DFT results

We ran r²SCAN+U on MgVO₃ (magnesium vanadium oxide) (No. 63) (remark: the magnetic order is undecided) and found that its total magnetic moment per atom is 0.00 μB per atom.
When the (11-20) surface of GeS2 (P3121) is calculated with DFT (r2SCAN), the γ_surf is 0.24 J m-2.
When NiPd₂O₅ (nickel palladium oxide) (No. 63) is calculated with r²SCAN+U, the total magnetic moment per atom is 0.00 μB per atom.
We ran DFT (r2SCAN) on AlO(NO₃) (No. 216) and found that its bulk modulus K is 57 GPa.
We ran DFT-PBEsol on the SrFeAlTiN₂(001) surface (No. 11) and found that its γ_surf is 1.36 J m-2.
We ran r²SCAN+U on VOF (Pna21) and found that its ΔHf is -2.80 eV atom⁻¹.
We ran DFT (r2SCAN) on Ca3La2MgTa2O12 (P1) and found that its mass density is 6.22 g/cm^3, its E_hull (compound itself excluded from the hull) is 16 meV atom⁻¹ and its cohesive energy per atom is 6.70 eV atom⁻¹.
We ran r²SCAN+rVV10 on B-V2O5 (C2/c) and found that its mass density is 4.29 g/cm^3, its E_hull (compound itself excluded from the hull) is 25 meV atom⁻¹ and its cohesive energy per atom is 5.93 eV atom⁻¹. Measurements on V2O5 (Pmmn) find a density of 3.35 g/cm³ (298 K) and a cohesive energy of 5.68 eV per atom (atomization enthalpy at 298 K, from measured heats, thermochemical cycle).
When Ga3AlN4 (I-42m) is calculated with G0W0 from r²SCAN, the calculated difference between the direct and fundamental G0W0 band gaps without excitonic effects is 0.00 eV.
When NaMgTiTaO₆ (No. 146) is calculated with DFT-PBEsol, the bulk modulus K is 153 GPa.
We ran DFT (r2SCAN) on the (110) surface of NbTc2 (I4/mmm) and found that its γ_surf is 2.59 J m-2.
We ran r²SCAN+rVV10 on the 2H-tungsten diselenide(0001) surface and found that its ionization potential (IP) is 5.22 eV. As measured, the (0001) surface of WSe2 (P63/mmc) has an ionisation energy of 5.3 eV ((0001) face, photoemission).
When MnCr₂VTe₆ (manganese chromium vanadium telluride) (No. 148) (double counting: fixed, kelvin: 600) is calculated with r²SCAN+DMFT at 600 K with a fixed double counting, the percentage of magnetic-ion-derived states at the poorer edge of the DMFT gap Eg, reported as 0 if Eg is zero or set by a wide band is 0.00 %.
We ran DFT (r2SCAN) on Co₂SbO₆ (No. 162) and found that its ΔHf is -1.29 eV atom⁻¹.
We ran DFT-PBEsol on a (111) slab of Hf₂Co₂H (hafnium cobalt hydride) (No. 64) and found that its work function is 3.75 eV.
When Cs₂TlMnCl₆ (cesium thallium manganese chloride) (No. 225) is calculated with r²SCAN+rVV10, the bulk modulus K is 28 GPa.